Calculated properties

At the r2SCAN meta-GGA level, trigonal ordered Sc0.5In0.5N (P3m1) shows a me* of 0.22 m₀. According to PBE+D3(BJ), a 2D slab of monoclinic AgP2SbSe6 (C2) (1 layer thick) (remark: doubtful) has a me* of 0.47 m₀. According to r2SCAN meta-GGA, triclinic ordered Al1.5In0.5PO5 (P1) has a me* of 1.85 m₀. At the PBE+D3(BJ) level, a 2D slab of trigonal ZrSSe (P3m1) (5-layer slab) shows a me* of 0.44 m₀. According to MS2, RbAuI2Br (P-1) has a me* of 0.12 m₀. At the MS2 level, CsRbTeSe4 (Cm) shows a me* of 0.46 m₀. According to LAK, trigonal ZrV2O6H2 (P-3m1) has a me* of 1.51 m₀. At the r2SCAN meta-GGA level, orthorhombic SnSi2C3 (Cmc2_1) shows a me* of 0.34 m₀. At the PBE+rVV10L level, a 2D slab of monoclinic SnSSe (Cm) (2-layer slab) (remark: doubtful) shows a me* of 0.34 m₀. At the DFT-LDA level, a sheet of PbF4 (I4/mmm) (1 layer) shows a me* of 1.07 m₀. At the r2SCAN meta-GGA level, monoclinic LaCu2InO4 (C2/m) shows a me* of 0.53 m₀. According to DFT-LDA, a 2D slab of rhombohedral BiSbTe3 (R-3m) (2-layer slab) has a me* of 0.08 m₀. According to DFT (PBE), orthorhombic MgSnGeO5 (Amm2) has a me* of 0.27 m₀. According to rev-vdW-DF2, SnBiSbTe4 (R3m) (remark: doubtful: the gap is so narrow that the bands may be inverted) has a me* of 0.10 m₀. According to vdW-DF-cx, a 2D slab of hexagonal BN (P-6m2) (2-layer slab) (remark: doubtful) has a me* of 0.85 m₀. At the DFT (PBE) level, rhombohedral BaCaPt3O8 (R3m) shows a me* of 1.96 m₀.